First-principles data

r²SCAN+rVV10 run on magnesium thiogallate (MgGa₂S₄) (Fd3̄m) finished: calculated band gap = 1.78 eV
r²SCAN+rVV10 run on O3-NaCoO2 (R-3m), (10-14) surface, no spin finished: ionization energy = 3.74 eV
DFT-r2SCAN run on AlBN₂ (I4̄2d), temperature: 300, grain: 20 finished: lattice thermal conductivity along c at 300 K by the Boltzmann equation in r2SCAN = 99.39 W/(m K)
HSE06+D3 run on cubic aluminum antimonide finished: magnetic moment = 0.00 μB per atom
DFT-r2SCAN run on HfNi₂Zn (Fm3̄m) finished: bulk modulus = 170 GPa
DFT-r2SCAN run on Hf₂B₂C (R3̄m) finished: volume = 10.9 Å³ per atom
DFT-r2SCAN run on MnNiAs (F-43m), (110) surface finished: surface energy = 1.41 J/m²
Boltzmann equation in r²SCAN run on CeHf₃O₈ (P1̄) finished: share of the lattice thermal conductivity that is tunnelling between modes at 300 K by the Boltzmann equation in r2SCAN = 18.18 %, ratio of the best direction's lattice thermal conductivity to the worst's at 300 K by the Boltzmann equation in r2SCAN = 1.36, lattice thermal conductivity in r2SCAN at 300 K in the worst direction = 2.80 W/(m K), mean width of the phonons, as a share of their frequency, at 300 K by the Boltzmann equation in r2SCAN = 2.83 %, mean lattice thermal conductivity at 300 K by the Boltzmann equation in r2SCAN = 3.28 W/(m K)
DFT-r2SCAN run on Mg2HgCdS4 (Pmm2) finished: formation energy = -1.08 eV per atom
DFT-r2SCAN run on Be₂B₂O₅ (Imm2) finished: shear modulus = 152 GPa, Young's modulus = 361 GPa
DFT-HSE06 run on SrLaZrTaO₄N₂ (Pc) finished: electronic permittivity = 5.60, lowest optical vibration at Γ = 37 cm⁻¹, highest vibration at Γ, with the longitudinal shift = 956 cm⁻¹
phonons alone in r²SCAN, at 300 K run on Zr₅Al₃C (P6₃/mcm) finished: mean free path of electrons at 300 K in r2SCAN, with any correction for spin-orbit coupling = 2.0 nm, phonon-limited resistivity at 300 K = 103.38 μΩ cm